GGA-PBEsol run on NaSO2 (001) (P2/c, #13), t_film = 5.8 Å finished: valence band maximum below the vacuum level = 4.41 eV
WC run on Tl2Se3 (C2/c), (010) surface, 12.6 Å film finished: valence band maximum below the vacuum level = 4.48 eV
r²SCAN run on ordered Cd0.8Zn0.2Se0.4Te0.6 (010) (Imm2, #44), t_film = 8.8 Å finished: valence band maximum below the vacuum level = 5.58 eV
SCAN run on CaAl2Se4 (100) (I422, #97), t_film = 14.9 Å finished: valence band maximum below the vacuum level = 6.44 eV